## orthorhombic ZnCdAs2 [Pca2_1]
HSE06 hybrid DFT results
theoretical energy band gap: 0.7 eV

## rhombohedral ZnCuTmS3 [R3m], temperature: 300
r2SCAN+rVV10 results
largest principal value of the r2SCAN BTE lattice thermal conductivity tensor at 300 K: 8.92 W/(m·K)
lattice contribution to the thermal conductivity at 300 K (directional average, single isotope per element, r2SCAN + BTE): 8.16 W/(m·K)
4ph scattering rate Γ_4ph normalised by the total rate for heat-carrying modes at 300 K (BTE with r2SCAN force constants): 15.3 %
phonon mean free path at 50% cumulative lattice thermal conductivity at 300 K (BTE, r2SCAN): 103.4 nm
a-axis lattice thermal conductivity at 300 K (r2SCAN, phonon BTE): 8.92 W/(m·K)
b-axis lattice thermal conductivity at 300 K from the Boltzmann transport equation with r2SCAN: 8.92 W/(m·K)